Calculated properties

r2SCAN predicts that Ga<sub>4</sub>AuCuLa<sub>6</sub> in I4/mmm has a density of 7.165 g/cm³, a mean distance to the nearest neighbour of 3.244 Å, a lattice constant a of 5.215 Å, a lattice constant c of 23.40 Å, a mean distance from Au to its 8 nearest neighbours of 3.231 Å and a mean distance from Cu to its 8 nearest neighbours of 3.231 Å.

HSE06 predicts that GaNaAs in C2/m ((001)-plane biaxial strain: -3%) (remark: without LO-TO splitting) has a highest zone-center phonon of 282 cm⁻¹.

PBE0 predicts that HfCu<sub>2</sub>MgTe<sub>4</sub> in I-42m has a theoretical smallest direct gap of 2.476 eV.

PBEsol gives Sr<sub>3</sub>Ba<sub>3</sub>S<sub>2</sub>Se<sub>4</sub> in C2 a static dielectric constant of 13.1.

PBEsol gives SnCuAg<sub>2</sub> in Amm2 (remark: without LO-TO splitting) a highest zone-center phonon of 179 cm⁻¹.

optB88-vdW predicts that CoFeWSi in F-43m has a formation energy of -0.07 eV per atom.

r2SCAN gives AlHf<sub>2</sub>N<sub>3</sub> in Immm a formation energy of -1.55 eV per atom.

PET-MAD-S 1.6 (machine-learned potential) gives Ba2N2Br in C2/c a volume of 25.3 Å³ per atom.